Simulation summary

formula; system; functional; remark; average Bader charge of Ge [e]; average Bader charge of Hf [e]; average Bader charge of Zr [e]; average Bader charge of O [e]
Hf0.5Zr0.5O2 in the tetragonal P42/nmc phase with 6.25% germanium substitution on the cation sublattice; clamped to the polar phase's (001) plane at 0% biaxial strain, in its own lowest orientation, one quasi-random Hf15Zr15Ge2O64 cell; r²SCAN+rVV10; the tetragonal cell is distorted, and is tetragonal only on average; 2.51; 2.73; 2.70; -1.35